Calculated properties

HfAuN [R-3m] | DFT-r2SCAN | mean atomic volume 16.3 Å3/atom
Mg4P6N12S [I-43m] | HISS | calculated width of the largest electronic gap close to E_F 7.122 eV | calculated HOMO-LUMO gap 7.122 eV
NaLiRa2Ag2As4 [C222] | SCAN+rVV10 | ΔH_f -0.70 eV atom⁻¹
LiCuIn2S4 [I-4], neutral In-on-Cu antisite, 40-atom cell | DD-RSH-CAM | calculated width of the largest electronic gap close to E_F 1.477 eV | calculated HOMO-LUMO gap 1.301 eV
Sn2S3Te [P3m1], substitutional Bi impurity at the Te site (BiTe), 1/4 substitution | rev-vdW-DF2 | DOS within ~0.4 eV of E_F 0.303 states/eV per atom
CaBiS2Cl [C2/m], (100)-oriented surface, thickness t = 6.6 Å | DFT-HSE06 | electron affinity 3.74 eV
In2SeS, neutral In vacancy (next to 1 In, 2 S and 1 Se) in a sheet, 32-atom cell, from the pure elements | DFT-r2SCAN | formation energy E_f 3.13 eV
Li4Y3LuPt4Ge4 [P-43m] | PET-OMAD-S (machine-learned potential) | mean atomic volume 16.8 Å3/atom
RbK2H2F [I4/mmm], neutral F vacancy (VF), 30-atom supercell | DFT-r2SCAN | total spin magnetic moment of the cell 1.001 μB | maximum local spin moment 0.020 μB
LaPtGeSi [P21/m], (010)-oriented surface, thickness t = 13.0 Å | DFT-HSE06 | DOS within ~0.2 eV of E_F 0.339 states/eV per atom
Hg4SSe3 [Pmn21], substitutional Te impurity at the Se site (TeSe) (site 2 of 2), 1/12 substitution | DFT-r2SCAN | substitution energy 0.19 eV
MgZn5S3Te3 [P3m1], Sb substituting for S (site 1 of 3), 1 in 9 | DFT (LDA) (remark: doubtful: it includes the strain energy of another functional's geometry) | substitution energy 2.26 eV
NbVO5 [Pmn21] | DFT-HSE06 | calculated width of the largest electronic gap close to E_F 3.482 eV | calculated HOMO-LUMO gap 3.482 eV
La5Ta2O12 [C2/m] | DFT-r2SCAN | DOS within ~0.4 eV of E_F 0.091 states/eV per atom
Ti3WMo2B4 [Amm2] | r2SCAN-L | DOS within ~0.4 eV of E_F 0.372 states/eV per atom
NaMnCl3 [R-3], (10-11) surface, 10.8 Å film | PBEsol+DMFT | highest long-lived on-site d-electron moment in the paramagnetic (PM) phase 4.880 μB | highest instantaneous on-site magnetic moment of the d electrons 4.892 μB